formula  space group  case  method  result  lab value
cesium lanthanum scandium sulfide Cs$_3$LaSc$_2$S$_6$  Cm, monoclinic  -  DD-r²SCANH  calculated lowest direct bandgap 4.040 eV  -
H$_6$O$_2$ICl  R3m, rhombohedral  -1% biaxial strain in the (0001) plane  HSE12s  calculated lowest direct bandgap 5.641 eV  -
In2GaAlSb4  Pmm2  -  DFT-HSE06  calculated lowest direct bandgap 0.749 eV  -
potassium cadmium tin sulfide K$_2$CdSnS$_4$  C2, monoclinic  +1.6% uniaxial strain along [010]  RS-DDH  calculated lowest direct bandgap 3.593 eV  -
AgCuZnSiSe$_4$  I$\bar{4}$, tetragonal  -  DFT (LDA)  calculated lowest direct bandgap 0.241 eV  -
yttrium scandium oxide YScO$_4$  Cm, monoclinic  at 9 GPa  M06-SX  calculated lowest direct bandgap 6.260 eV  -
cesium magnesium zinc arsenide CsMgZn$_3$As$_3$  Pmm2, orthorhombic  -  r²SCANh  calculated lowest direct bandgap 1.127 eV  -
cesium iridium selenide CsIrSe$_2$  P$\bar{3}$m1, trigonal  on the lattice of CsIrS2  RS-DDH  calculated lowest direct bandgap 2.058 eV  -
sodium thorium antimonide Na$_2$ThSb$_2$  P$\bar{3}$m1, trigonal  -  DFT-HSE06  calculated lowest direct bandgap 1.614 eV  -
strontium calcium fluoride SrCa$_2$F$_6$  P$\bar{3}$1m, trigonal  -  LDA (VWN)  calculated lowest direct bandgap 6.402 eV  -
ScGa2AlN4  Cmmm  +3% biaxial strain in the (010) plane, other dimensions held  DFT-HSE06  calculated lowest direct bandgap 1.383 eV; strain energy 25.75 meV/atom; mean in-plane stress (negative in compression) 13.31 GPa  -
sodium lithium gold fluoride NaLiAu$_2$F$_8$  C2/m, monoclinic  +3.6% biaxial strain in the (001) plane  DFT-HSE06  calculated lowest direct bandgap 4.598 eV; strain energy 6.707 meV/atom; mean in-plane stress (negative in compression) 1.860 GPa  -
Ga$_2$PAs  P3m1, trigonal  +1% biaxial strain in the (0001) plane  DFT (LDA)  calculated lowest direct bandgap 0.605 eV  GaP0.5As0.5 (alloy, F-43m): smallest direct gap = 2.04 eV (polycrystal, 1e+17 carriers per cm³, 300 K, electroreflectance)
magnesium thallium bismuth chloride MgTlBiCl$_6$  P312, trigonal  -2.4% biaxial strain in the (11-20) plane  RS-DDH  calculated lowest direct bandgap 5.426 eV  -
Cs$_3$PS$_3$  R3m, rhombohedral  -  DFT-HSE06  calculated lowest direct bandgap 3.457 eV  -
AgZn2BO4  I-42m  -  HSE12  calculated lowest direct bandgap 3.644 eV; hole effective mass m$_h$* harmonically averaged over directions 1.312 m_0  -
magnesium zirconium oxide MgZrO$_3$  R3c, rhombohedral  -  DFT (LDA)  calculated lowest direct bandgap 4.795 eV  -
ZnAsP  I212121  -  HISS+SOC  calculated lowest direct bandgap 2.559 eV  -
KNaAg$_2$C$_4$N$_4$  P2/m, monoclinic  -  DFT-HSE06  calculated lowest direct bandgap 4.656 eV  -
K2HfCl2I4  C2/m  -  DFT-HSE06  calculated lowest direct bandgap 3.199 eV  -
Rb2Pt3Se4  Fmmm  -  rSCAN  calculated lowest direct bandgap 1.470 eV  -
AsF$_3$  Pna2$_1$, orthorhombic  at 3 GPa  r²SCAN0+SOC  calculated lowest direct bandgap 7.750 eV  -
copper titanium sulfide Cu$_4$TiS$_4$  I$\bar{4}$2m, tetragonal  -  HISS+SOC  calculated lowest direct bandgap 3.049 eV  -
HfSSe  P3m1, trigonal  at 1 GPa  r²SCAN+D3(BJ)  calculated lowest direct bandgap 1.321 eV  -